Computed values

methylated amorphous SiO2 with 2.8 Si-CH3/nm² and 1.4 OH/nm² (model of SiOCH), reaction C3H9Si* + H2 → C3H10Si + H* at a full inhibitor layer of (dimethylamino)trimethylsilane (bound by SiMe3(NMe2) + H* → SiC3H9* + C2H7N; 0.7 per nm²), slab cell with a surface area of 1.45 nm²; r²SCAN+rVV10 (remark: one patch of a glass that a learned potential made; the slab may have a lower form); Bader net atomic charge of the reacting O at the saddle point: -1.56 e; Bader net atomic charge of the reacting Si at the saddle point: 2.95 e
OH-terminated amorphous HfO2 (6.7 OH nm⁻²), reaction Hf(MeCp)2Me(OMe) → Hf(MeCp)2(OMe)* + Me* (Hf(MeCp)2Me(OMe) = methoxo(methyl)bis(methylcyclopentadienyl)hafnium), slab cell with a surface area of 1.19 nm²; r²SCAN+rVV10 (remark: one patch of a glass that a learned potential made; other bonds change too); Bader net atomic charge of the reacting O at the saddle point: -1.32 e; Bader net atomic charge of the reacting C at the saddle point: -0.52 e